Computed values

Calculations on Ni₂PdPt [Cm] (ferromagnetic (100) planes stacked antiferromagnetically) with PBEsol yield a total magnetic moment per atom of 0.03 μB per atom.
With GLLB-SC, we obtain for AlGaInN₃ [P3m1] (under biaxial strain of +1.5% in the (0001) plane, other dimensions fixed) a calculated E_gap of 1.66 eV.